{"formula": "amorphous multicomponent oxide with In, Ga and Zn cations in a mole ratio of 1:1:4", "case": "O atom (bonded to 4 Zn; 3.06 Å from the defect) at an O vacancy holding two H (charge +2; as one H on metal and a hydroxyl; the missing O was bonded to 1 Ga and 2 Zn; nearest metals Ga at 1.8 Å, Zn at 1.9 Å, Zn at 2.9 Å, Ga at 3.3 Å and Zn at 3.4 Å)", "xc": "LAK on r2SCAN geometries", "remark": "such values missed their lab check; a learned potential made the glass", "quadrupole coupling C_Q of ¹⁷O [MHz]": -2.45}
{"formula": "amorphous form of InGaZnO₄", "case": "O atom (neighbours Ga at 1.86 Å (which has 5 O), Ga at 1.88 Å (5 O), Zn at 1.89 Å (4 O); 2.9 Å from the defect) at an O vacancy holding one H (charge -1; as H on metal; the missing O was bonded to 1 In, 2 Ga and 1 Zn; nearest metals Zn at 1.8 Å, Ga at 2.2 Å, Ga at 2.4 Å, In at 2.5 Å and Ga at 2.9 Å)", "xc": "HSE06 on r2SCAN geometries", "remark": "such values missed their lab check; a learned potential made the glass; it may ionize in a larger cell; metals trap two of the electrons, and in HSE06 such forms are almost never as stable as charge +1; includes a lasting rearrangement of the glass", "quadrupole coupling C_Q of ¹⁷O [MHz]": 4.05, "field-gradient asymmetry η": 0.31}